| Compound | Symmetry | Case | Theory | Result |
|---|---|---|---|---|
| HfCrSi2C4 | P3m1 | on the lattice of HfTaSi2C4 | GGA-PBEsol | maximum local spin moment 1.717 μ_B |
| ordered Ta0.25Nb0.75PO | Cm | - | GGA-PBEsol | formation energy -1.18 eV atom⁻¹ |
| GeO | I4/m | - | r²SCAN0 | calculated energy gap 3.12 eV |
| Ag3SbS2TeSe | P1 | - | optPBE-vdW | formation energy -0.11 eV atom⁻¹ |
| YHfN2 | R-3m | - | HSE | lowest optical phonon frequency at Γ (imaginary shown as negative) 142.4 cm-1 |
| MgYAu2Cd2 | P-3m1 | - | PET-OMAD-S (machine-learned potential) | elastic constant C44 20.93 GPa; isotropic Poisson ratio (VRH) 0.362; longitudinal acoustic velocity (polycrystalline average) 3.385 km/s; transverse elastic wave velocity in the polycrystal 1.576 km/s; Debye temperature from elastic wave velocities 192.8 K |
| AuAgRh4La4 | C2/m | - | GGA-PBEsol | longitudinal acoustic velocity (polycrystalline average) 3.335 km/s; transverse elastic wave velocity in the polycrystal 1.403 km/s; Debye temperature from elastic wave velocities 167.2 K |
| GaBNAs | Pmc21 | - | DFT-LDA | near-Fermi-level density of states (DOS, window half-width ≈ 0.2 eV) 0.058 states/eV per atom |